DFT results

tetragonal Ir5Ru3 (space group I-4m2) was studied in r2SCAN meta-GGA, where its bulk modulus B equals 364 GPa.
Within the study of adsorption in HSE06+D4 (starting from r2SCAN's structures), the CaFe2O4-type La2BaO4 (001) surface is found to have a HSE06-D4 Ead of F of 0.496 eV.
Mn4FeGa (space group Cm) was studied in r2SCAN meta-GGA, where its modulus of elasticity in shear equals 63 GPa and its E-modulus equals 154 GPa.
Within r2SCAN+rVV10, the (102) surface of Sn2(BF4)F3 (space group Pnma) is found to have a specific surface energy of 0.20 J/m2.
Within the study of doping limits (r2SCAN, against HSE06's band edges), AlScO3 perovskite is found to have a depth of the n-type pinning level below the bottom of the conduction band of 1.12 eV and a p-type pinning level E_pin − E_VBM of 0.74 eV.
Within r2SCAN meta-GGA, the cubic GaCoMnV (110) surface (space group P-43m) is found to have an Ead of H using r²SCAN of -1.06 eV, an Ead of O using r²SCAN of -2.05 eV and a r2SCAN-calculated ΔΔE_ads(H − O) of 0.99 eV.
the tetragonal BeZnTe2 (112) surface (space group P-4m2) was studied in the study of adsorption in HSE06 (starting from r2SCAN's structures), where its E_ads(H) from HSE06 equals 1.45 eV.
Within r2SCAN+rVV10, AgCs2SbCl6 double perovskite is found to have a ΔHf of -1.59 eV per atom.
Within r2SCAN+D4, monoclinic WNbS4 (space group Pm) is found to have a bulk modulus B of 54 GPa.
Within r2SCAN+D4, orthorhombic TaTe3 (space group Cmcm) is found to have a volume of 27.2 Å^3/atom.
monoclinic Bi2TlAu2 (space group C2/m) was studied in r2SCAN+rVV10, where its ΔHf equals -0.01 eV per atom.
Within r2SCAN meta-GGA, a Cl interstitial in orthorhombic PtTiSi (space group Pnma) is found to have a binding energy (BE) of one additional Cl atom of -4.53 eV, an excess volume of the cell with one added Cl atom over the pristine cell of 20.6 Å³ and a change in total magnetization of the cell upon insertion of one Cl atom of 0.00 μ_B.
Within r2SCAN+rVV10, CsCeCdTe3 (space group Cmcm) is found to have a calculated density of 5.48 g/cm^3, an energy above the convex hull of competing phases of -30 meV atom⁻¹ and a cohesive energy per atom of 3.65 eV per atom.
Cs2LiPSe4 (space group Fddd) was studied in HSE06 hybrid DFT, where its calculated minimum direct band gap equals 2.73 eV and its calculated fundamental gap including spin–orbit effects equals 2.73 eV.
Within HSE06 hybrid DFT, orthorhombic BaTe2O6 (space group Cmcm) is found to have a minimum vertical separation between the two lowest conduction bands near the CBM (HSE06, up to 5 eV) of 1.50 eV.
Within DD-r2SCANH, trigonal MgCa2O3 (space group P-3m1) is found to have a calculated Eg of 7.23 eV.
Within r2SCAN+rVV10, stannite ZnCu2GeS4 is found to have a volume of 18.3 Å^3/atom.
Within r2SCAN+rVV10, orthorhombic InSI (space group Pmmn) is found to have a modulus of elasticity in shear of 15 GPa and an E-modulus of 38 GPa.
rhombohedral GaSiTe (space group R-3m) was studied in an optimally tuned hybrid (PBE-based, with a spin-orbit correction), where its calculated band gap indirectness (E_dir − Eg) from the optimally tuned hybrid equals 0.67 eV.
tetragonal WCuBa2O6 (space group I4/mmm) was studied in r2SCAN meta-GGA, where its calculated density equals 7.61 g/cm^3, its energy above the convex hull of competing phases equals 12 meV atom⁻¹ and its cohesive energy per atom equals 5.80 eV per atom.
Within r2SCAN meta-GGA, the monoclinic Pb2VO8Se2Cl (001) surface (space group P21) is found to have a specific surface energy of 0.28 J/m2.
the orthorhombic AlPd2Sr (011) surface (space group Pnma) was studied in r2SCAN meta-GGA, where its specific surface energy equals 0.89 J/m2.
triclinic GaEr7Na24Br48 (space group P-1) was studied in r2SCAN+rVV10, where its modulus of elasticity in shear equals 11 GPa and its E-modulus equals 27 GPa.
Within r2SCAN meta-GGA, the (114) surface of TaNi3Ir4 (space group I4/mmm) is found to have a specific surface energy of 2.35 J/m2.